Relaxed structures from a DFT study of the ligand transfer F* + B(OCH3)3 → OCH3* + BF(OCH3)2, which hands OCH3 to a top Ga atom (originally bonded to 3 F and 2 O) on fluorinated β-Ga2O3(010), with 11.6 F per nm²

They can include metastable forms and reference structures, such as a clean host or a free molecule. Learned potentials proposed many of the starting structures, and made any amorphous part.

A slab (1 B, 3 C, 32 F, 48 Ga, 9 H and 59 O atoms), relaxed in r2SCAN+rVV10 with the first 48 atoms held:
152
Lattice="11.595 0 0 -2.9132 11.8541 0 0 0 27.5" pbc="T T F"
F 0.421 1.846 6.002
F 6.207 1.847 6.006
F 2.45 10.017 6.001
F 8.243 10.016 6
F 1.438 5.93 6.186
F 7.235 5.929 6.186
F 4.337 5.929 6.371
F 10.134 5.93 6.371
Ga 0.072 5.023 7.224
Ga 5.868 5.022 7.224
Ga 2.802 6.839 7.224
Ga 8.6 6.838 7.224
F 1.545 0.019 7.572
F 7.342 0.02 7.572
Ga 1.18 1.976 7.566
Ga 6.975 1.976 7.567
O 1.456 3.825 7.609
F 4.438 3.794 7.647
O 7.253 3.825 7.608
F 10.237 3.793 7.646
O 1.418 8.035 7.608
O 7.216 8.034 7.609
F -1.565 8.067 7.646
F 4.232 8.066 7.645
Ga 1.692 9.885 7.566
Ga 7.489 9.884 7.566
F 1.327 11.842 7.574
F 7.126 11.844 7.573
O 0.003 5.939 8.832
O 2.871 5.923 8.832
O 5.801 5.938 8.832
O 8.669 5.922 8.832
O 2.711 2.022 8.922
O 8.508 2.022 8.923
Ga 2.882 4.02 8.894
Ga 8.68 4.019 8.893
Ga -0.009 7.841 8.893
Ga 5.79 7.84 8.894
O 0.161 9.838 8.921
O 5.959 9.839 8.92
Ga 4.268 1.071 9.055
Ga 10.066 1.071 9.054
O 0.104 1.823 9.086
O 5.9 1.823 9.087
O 2.77 10.037 9.085
O 8.567 10.038 9.085
Ga -1.396 10.79 9.053
Ga 4.402 10.79 9.053
Ga -0.034 4.846 10.314
Ga 5.766 4.853 10.325
Ga 2.905 7.014 10.322
Ga 8.712 7.012 10.321
O 4.16 3.978 10.371
O 9.954 3.97 10.372
O -1.283 7.901 10.378
O 4.515 7.887 10.377
O 7.334 3.846 10.472
O 1.541 3.853 10.464
O 1.339 8.023 10.472
O 7.133 8.005 10.466
O 4.27 0.075 10.615
O 10.065 0.055 10.585
Ga 1.354 1.857 10.552
Ga 7.126 1.852 10.566
Ga 1.535 10.018 10.571
Ga 7.329 9.998 10.558
O -1.391 11.797 10.582
O 4.412 11.795 10.587
O 0.06 5.886 11.843
Ga 2.993 4.077 11.885
Ga 8.774 4.075 11.884
O 5.868 5.86 11.876
O 2.804 5.995 11.866
O 8.611 5.991 11.863
Ga -0.102 7.798 11.894
Ga 5.694 7.772 11.887
O 2.798 2.083 11.958
O 8.591 2.082 11.978
O 0.092 9.778 11.997
O 5.887 9.764 11.983
Ga 10.164 1.082 12.121
O 0.171 1.967 12.065
O 5.967 1.954 12.088
O 2.697 9.919 12.097
O 8.507 9.878 12.071
Ga -1.488 10.765 12.111
Ga 4.316 10.771 12.127
Ga 4.361 1.064 12.207
O 10.019 4.112 13.355
O 4.188 4.163 13.391
Ga 5.848 4.842 13.415
Ga 0.044 4.873 13.365
Ga 2.829 6.994 13.404
Ga 8.623 6.991 13.4
O -1.329 7.721 13.392
O 4.461 7.741 13.37
Ga 1.458 1.899 13.522
O 1.596 3.929 13.493
O 7.42 3.913 13.536
O 1.278 7.946 13.545
O 7.074 7.953 13.527
O 1.449 -0.001 13.593
Ga 7.264 1.894 13.553
Ga 7.233 9.945 13.55
Ga 1.446 9.983 13.603
O 4.394 11.847 13.615
O 7.233 11.843 13.609
O 4.353 0.023 13.745
O 2.914 2.114 14.713
F -0.08 2.143 14.804
F 5.787 2.083 14.782
O 8.701 2.106 14.837
O 0 9.738 14.848
F 3.012 9.684 14.802
F 8.787 9.701 14.816
Ga 8.952 3.95 14.874
Ga 3.027 3.968 14.868
F 0.131 5.908 14.874
F 2.845 5.934 14.933
F 8.617 5.917 14.894
F 5.952 5.975 14.865
Ga -0.223 7.89 14.887
Ga 5.548 7.906 14.872
O 5.824 9.745 14.863
Ga 10.08 0.907 15.215
Ga -1.388 10.942 15.195
Ga 4.44 10.947 15.232
Ga 4.273 1.017 15.398
F 4.723 4.011 16.096
F 3.006 11.783 16.14
F 8.661 11.852 16.074
F 8.748 0.002 16.269
F -0.142 11.847 16.266
F 9.735 4.087 16.44
F -0.776 7.694 16.535
F 4.812 7.73 16.459
O 2.602 3.803 16.742
O 4.276 1.986 17.132
H 0.606 4.119 17.149
B 3.998 3.444 17.247
C 1.576 4.431 17.534
H 1.664 5.516 17.475
H 4.231 5.894 17.757
H 4.552 0.208 18.133
C 4.212 1.214 18.357
O 4.33 3.926 18.486
H 1.697 4.102 18.564
H 3.185 1.187 18.717
C 4.429 5.339 18.675
H 5.441 5.576 19.004
H 4.863 1.682 19.09
H 3.723 5.648 19.447

A slab (1 C, 31 F, 48 Ga, 3 H and 57 O atoms), relaxed in r2SCAN+rVV10 with the first 48 atoms held:
140
Lattice="11.595 0 0 -2.9132 11.8541 0 0 0 27.5" pbc="T T F"
F 0.421 1.846 6.002
F 6.207 1.847 6.006
F 2.45 10.017 6.001
F 8.243 10.016 6
F 1.438 5.93 6.186
F 7.235 5.929 6.186
F 4.337 5.929 6.371
F 10.134 5.93 6.371
Ga 0.072 5.023 7.224
Ga 5.868 5.022 7.224
Ga 2.802 6.839 7.224
Ga 8.6 6.838 7.224
F 1.545 0.019 7.572
F 7.342 0.02 7.572
Ga 1.18 1.976 7.566
Ga 6.975 1.976 7.567
O 1.456 3.825 7.609
F 4.438 3.794 7.647
O 7.253 3.825 7.608
F 10.237 3.793 7.646
O 1.418 8.035 7.608
O 7.216 8.034 7.609
F -1.565 8.067 7.646
F 4.232 8.066 7.645
Ga 1.692 9.885 7.566
Ga 7.489 9.884 7.566
F 1.327 11.842 7.574
F 7.126 11.844 7.573
O 0.003 5.939 8.832
O 2.871 5.923 8.832
O 5.801 5.938 8.832
O 8.669 5.922 8.832
O 2.711 2.022 8.922
O 8.508 2.022 8.923
Ga 2.882 4.02 8.894
Ga 8.68 4.019 8.893
Ga -0.009 7.841 8.893
Ga 5.79 7.84 8.894
O 0.161 9.838 8.921
O 5.959 9.839 8.92
Ga 4.268 1.071 9.055
Ga 10.066 1.071 9.054
O 0.104 1.823 9.086
O 5.9 1.823 9.087
O 2.77 10.037 9.085
O 8.567 10.038 9.085
Ga -1.396 10.79 9.053
Ga 4.402 10.79 9.053
Ga -0.041 4.85 10.319
Ga 5.762 4.847 10.32
Ga 2.911 7.016 10.318
Ga 8.711 7.003 10.327
O 4.155 3.968 10.379
O 9.952 3.965 10.374
O -1.286 7.896 10.373
O 4.519 7.89 10.376
O 7.325 3.835 10.479
O 1.535 3.855 10.466
O 1.339 8.017 10.467
O 7.136 8.005 10.468
O 4.26 0.062 10.586
O 10.062 0.055 10.584
Ga 7.135 1.847 10.589
Ga 1.338 1.862 10.553
Ga 1.538 10.004 10.564
Ga 7.334 9.999 10.561
O -1.392 11.806 10.583
O 4.4 11.791 10.601
O 0.056 5.89 11.846
Ga 8.774 4.047 11.894
Ga 2.976 4.091 11.89
O 5.856 5.857 11.868
O 2.817 6.004 11.866
O 8.602 5.966 11.859
Ga -0.109 7.804 11.89
Ga 5.7 7.779 11.89
O 2.78 2.095 11.979
O 8.577 2.077 11.985
O 0.094 9.788 11.985
O 5.897 9.771 11.992
Ga 4.346 1.083 12.117
Ga 10.14 1.075 12.125
O 5.966 1.936 12.139
O 0.149 1.971 12.064
O 2.707 9.913 12.076
O 8.521 9.882 12.065
Ga -1.481 10.782 12.123
Ga 4.323 10.776 12.159
O 4.205 4.091 13.392
O 10.007 4.123 13.375
Ga 5.842 4.84 13.393
Ga 0.029 4.905 13.386
Ga 2.821 7.043 13.385
Ga 8.626 6.972 13.393
O -1.346 7.742 13.367
O 4.471 7.745 13.369
Ga 1.405 1.93 13.524
O 1.585 3.955 13.491
O 7.073 7.923 13.516
O 1.248 7.958 13.519
O 1.499 0.025 13.604
O 4.347 0.031 13.638
O 7.384 3.873 13.571
Ga 7.266 9.932 13.555
Ga 1.464 9.965 13.581
O 7.279 11.838 13.611
Ga 7.194 1.856 13.664
O 4.404 11.814 13.678
F 2.996 9.702 14.741
O 8.712 2.079 14.822
F -0.107 2.18 14.816
O 2.749 2.169 14.842
F 8.817 9.726 14.786
Ga 8.923 3.936 14.884
Ga 3.047 4.018 14.866
F 0.078 5.949 14.891
F 5.883 5.909 14.887
F 8.579 5.907 14.881
F 2.766 5.964 14.869
Ga -0.268 7.916 14.883
Ga 5.562 7.87 14.881
O 5.888 9.706 14.87
O 0.025 9.763 14.851
O 5.743 2.011 15.14
Ga 10.131 0.913 15.211
Ga 4.152 1.038 15.167
Ga -1.339 10.959 15.216
Ga 4.547 10.877 15.306
F 0.176 0.032 16.079
F 3.032 0.029 16.261
H 6.402 3.644 16.267
F 6.085 11.822 16.305
C 6.203 2.579 16.411
F 4.795 7.746 16.442
F -1.023 7.788 16.449
F 3.726 4.126 16.473
F 9.544 4.076 16.508
F 3.386 11.551 16.454
H 7.092 2.05 16.742
H 5.416 2.498 17.157

A molecule (1 B, 2 C, 1 F, 6 H and 2 O atoms), relaxed in r2SCAN+rVV10:
12
pbc="F F F"
F 0.777 -0.916 -1.736
B 0.03 -0.355 -0.78
O 0.594 0.068 0.378
C 1.997 -0.091 0.579
H 2.562 0.469 -0.168
H 2.227 0.294 1.57
H 2.283 -1.142 0.522
O -1.293 -0.231 -1.015
C -2.127 0.362 -0.023
H -2.046 -0.171 0.925
H -1.855 1.407 0.136
H -3.15 0.306 -0.388

A molecule (1 B, 2 C, 1 F, 6 H and 2 O atoms), relaxed in r2SCAN+rVV10:
12
pbc="F F F"
F 0 -2.089 0.305
B 0.179 -0.832 -0.111
O -0.43 0.2 0.524
C -1.269 -0.061 1.648
H -1.678 0.893 1.974
H -2.085 -0.733 1.379
H -0.697 -0.508 2.463
O 0.983 -0.636 -1.177
C 1.202 0.689 -1.654
H 1.672 1.305 -0.885
H 1.861 0.616 -2.516
H 0.262 1.156 -1.951

A molecule (1 B, 2 C, 1 F, 6 H and 2 O atoms), relaxed in r2SCAN+rVV10:
12
pbc="F F F"
B 0.017 -0.056 -0.081
F -0.201 0.681 1.022
O 0.872 0.374 -1.034
C 1.552 1.614 -0.864
H 2.101 1.808 -1.782
H 0.848 2.429 -0.685
H 2.252 1.563 -0.028
O -0.615 -1.237 -0.253
C -1.528 -1.696 0.74
H -1.89 -2.669 0.416
H -2.372 -1.012 0.842
H -1.037 -1.798 1.709
